Simulation summary

PBEsol predicts that a single Pb adatom on the Pd(111) surface (remark: the same calculation in r2SCAN+rVV10 missed its lab check on metal adatoms) has an adsorption energy from the free atom (negative if bound) of -4.962 eV.
HSE06+D3(BJ)//r2SCAN+rVV10 gives a single Hf atom adsorbed on monolayer 1T-HfS2 (remark: the same calculation in r2SCAN+rVV10 missed its lab check on metal adatoms; the program warned about an electronic state) an adsorption energy from the free atom (negative if bound) of -4.782 eV.
RPBE predicts that an isolated W adatom on Rh(111) under 1.5% biaxial tensile strain (remark: the same calculation in r2SCAN+rVV10 missed its lab check on metal adatoms) has an adsorption energy from the free atom (negative if bound) of -6.065 eV.
PBEsol predicts that a single Sn adatom on the W(100) surface (remark: the same calculation in r2SCAN+rVV10 missed its lab check on metal adatoms) has an adsorption energy from the free atom (negative if bound) of -5.544 eV.
rev-vdW-DF2 gives a single Cr adatom on monolayer WS2 (remark: the same calculation in r2SCAN+rVV10 missed its lab check on metal adatoms; a closer site of lower spin may have been missed) an adsorption energy from the free atom (negative if bound) of -1.077 eV.
r2SCAN+rVV10 predicts that a single Ga adatom on uncoated GaAs(110) (remark: this method missed its lab check on metal adatoms) has an adsorption energy from the free atom (negative if bound) of -2.049 eV.
rev-vdW-DF2 gives a single Si adatom on bare TiC(100) (remark: not checked against measurements) an adsorption energy from the free atom (negative if bound) of -4.048 eV.
rev-vdW-DF2 gives a single Na adatom on Si(100)-(2×1), with one OH and one H on each dimer, and every OH on the same side of the row (remark: the same calculation in r2SCAN+rVV10 missed its lab check on metal adatoms) an adsorption energy from the free atom (negative if bound) of -1.640 eV.